Simulation summary

Li3Au [Fm-3m], +3% uniaxial strain along [001]
functional: r2SCAN
tension-positive uniaxial stress: 0.206 GPa

wurtzite ZnO [P63mc], +2% uniaxial strain along [0001]
functional: LDA+U
remark: doubtful
tension-positive uniaxial stress: 3.286 GPa

alpha-ditantalum carbide [P3̄m1], +3% uniaxial strain along [0001]
functional: PBEsol
tension-positive uniaxial stress: 12.58 GPa

alpha-MgH2 [P42/mnm], +1% uniaxial strain along [110]
functional: PBEsol
remark: doubtful
tension-positive uniaxial stress: 0.945 GPa

zincblende zinc monosulfide [F4̄3m], +1.5% uniaxial strain along [111]
functional: PBEsol
remark: doubtful
tension-positive uniaxial stress: 1.710 GPa

Sn₂GeSi [P4̄m2], +3% uniaxial strain along [001], other dimensions held
functional: PBEsol
remark: doubtful
tension-positive uniaxial stress: 2.621 GPa